Simulation summary

Formula	Space group	Case	Theory	Remark	Result
AlMo6Si	Pm-3, cubic	-	RPBE	−1.92 eV and −1.72 eV on other faces	RPBE E_ad(CO) -1.93 eV
Cu2MgSiSe4	Pmn21	-	r2SCAN	-	magnetization M 0.0 μB per atom
AsLi4Sb3Sr4	Pm, monoclinic	-	r2SCANh	-	magnetization M 0.0 μB per atom
GeO32Ti12W2	C2, monoclinic	(001) face	r2SCAN+rVV10	about 0.5 eV more on a face of like energy; a learned potential puts a cut that couldn't be used 0.15 J/m² lower	electron affinity E_ea calculated with a semilocal XC functional 4.66 eV; VBM depth below vacuum (semi-local functional) 7.43 eV
Ga4InLiRh4	P4/m, tetragonal	-	r2SCAN+rVV10	-	V/N 14 Å³ per atom
MoNi2O15V4	C2/m, monoclinic	-	r2SCAN+U+rVV10	-	elastic shear modulus 50 GPa; E-modulus 127 GPa
La2Pb4SnTe9	C2/m, monoclinic	-	r2SCAN+rVV10	-	compression modulus 31 GPa
NaSrGaTeO6	I-4	-	HSE06	-	computed VBM–CBM gap 2.6 eV